First-principles data

Formula & Case & Theory & Remark & Result \\
\hline
hydroxylated α-Al2O3 (0001) with a bridging OH density of 15.3 nm⁻² & reaction O-H* + In(NMe2)3 → O-In(NMe2)2* + HNMe2 (first ligand exchange), 1.37 nm² cell & transition-state theory on r2SCAN+rVV10 & this method missed its lab check on barriers; a barrierless path may exist; the products lie above the transition state & decadic logarithm of the unimolecular rate constant (s⁻¹) for reaction of the adsorbed complex at 100 °C 8.6; decadic logarithm of the unimolecular rate constant (s⁻¹) for reaction of the adsorbed complex at 200 °C 9.5; decadic logarithm of the unimolecular rate constant (s⁻¹) for reaction of the adsorbed complex at 300 °C 10.1; decadic logarithm of the unimolecular rate constant (s⁻¹) for reaction of the adsorbed complex at 400 °C 10.5 \\
Si(100)-(2×1), with one F on each dimer atom & etch step (*Si)2(*SiF)SiF → the surface without it + SiF2(g) (SiF2 leaving, with its neighbour's F; biaxially strained by +2%), 1.23 nm² cell & transition-state theory on r2SCAN+rVV10 & this method missed its lab check on barriers; for the first to leave a perfect terrace; the products lie above the transition state & log₁₀ k at 25 °C (barrier crossing, k in s⁻¹) -64.4; log₁₀ k at 250 °C (barrier crossing, k in s⁻¹) -29.9; log₁₀ k at 600 °C (barrier crossing, k in s⁻¹) -11.5 \\